formula	space group	system	functional	remark	result
AlI2 on the Al/Rh-terminated (110) surface of RhAl	-	-	RPBE//rev-vdW-DF2	the same calculation in rev-vdW-DF2 missed its lab check; a pose with a barely broken bond is lower; some starts fell apart, so it may be short-lived	E_form (ref. Al(s), HI(g), H2(g)) -3.27 eV
TiTaN2	I41/amd	neutral N vacancy, an ordered alloy	r²SCAN	not checked against measurements	E_form vs. N2 1.84 eV